TASK gives an O vacancy with added N near the interface of amorphous Al2O3 on amorphous InGa3Zn2O8 (0.4 Å into the amorphous Al2O3 from interface 2) (remark: one site in one model; a metastable level in HSE06; the same calculation in HSE06 missed its lab check) a thermodynamic transition level ε(0/-1) relative to the valence band maximum of amorphous InGa3Zn2O8 of 0.91 eV.